r2SCAN ΔSCF on r2SCAN+rVV10 geometries predicts that an Ir atom (in C10H14IrO4; bonded to 4 O, and to 2 N of the surface) of the adsorbed product of the step N-H* + Ir(acac)3 → N-Ir(acac)2* + Hacac on β-Si3N4(0001) surface with 6.0 NH2 and 6.0 NH groups per nm² (θ = 0.67 nm⁻²) (remark: not checked against measurements; the product may have lower forms; less sure for a transition metal in a compound) has a core-level Ir 4f7/2 binding-energy shift (relative to Ir bonded to 6 O in gaseous Ir(acac)3) of -1.02 eV, an initial-state part of the Ir 4f7/2 shift (relative to Ir bonded to 6 O in gaseous Ir(acac)3) of -0.20 eV and a final-state (screening) part of the Ir 4f7/2 shift (relative to Ir bonded to 6 O in gaseous Ir(acac)3) of -0.82 eV. RPBE ΔSCF on r2SCAN+rVV10 geometries predicts that an Ir atom (bonded to H and 9 C) of intact adsorbed (1,3-cyclohexadiene)(methylcyclopentadienyl)iridium on Ir(111), with a quarter layer of O in fcc hollows (2×2) (coverage 0.98 per nm²) (remark: not checked against measurements; less sure for a transition metal in a compound) has a core-level Ir 4f7/2 binding-energy shift (relative to Ir bonded to 9 C in gaseous Ir(MeCp)(chd), after adding the adsorbate-free surface's work function) of 0.81 eV. PBEsol ΔSCF on r2SCAN+rVV10 geometries gives an Ir atom (bonded to 9 C) of gaseous (1,5-cyclooctadiene)(ethylcyclopentadienyl)iridium (Ir(EtCp)(cod)) (isolated molecule) (remark: its lab check passed, but lacked some of these elements; less sure for a transition metal in a compound) a core-level Ir 4f7/2 binding-energy shift (relative to Ir bonded to 6 O in gaseous Ir(acac)3) of -0.68 eV.